At the r²SCAN level, an O atom (bonded to 1 In, 1 Ga and 1 Zn; 3.55 Å from the defect) at an O vacancy (charge 0; the missing O was bonded to 1 In, 2 Ga and 1 Zn; nearest metals In at 1.2 Å, Ga at 1.7 Å, Ga at 2.3 Å, Zn at 2.6 Å and In at 3.6 Å) in amorphous InGaZnO4 (cooled at 270 K/ps) (remark: such values missed their lab check; a learned potential made the glass) shows a quadrupole coupling C_Q of ¹⁷O of 4.62 MHz and a field-gradient asymmetry η of 0.07. At the LAK on r2SCAN geometries level, an O atom (bonded to 4 In at 2.11 to 2.23 Å) in am-In₂O₃ (defect-free, quenched sample 4) (remark: such values missed their lab check; a learned potential made the glass) shows a quadrupole coupling C_Q of ¹⁷O of 1.63 MHz. At the HSE06 on r2SCAN geometries level, an O atom (bonded to 2 In and 2 Zn; 2.89 Å from the defect) at an O vacancy (charge 0; the missing O was bonded to 1 In and 3 Zn; nearest metals Zn at 1.7 Å, Zn at 1.8 Å, In at 2.0 Å, Zn at 2.4 Å and In at 3.3 Å) in amorphous In-Zn-O with In:Zn = 1:3 (remark: such values missed their lab check; a learned potential made the glass) shows a quadrupole coupling C_Q of ¹⁷O of -1.88 MHz.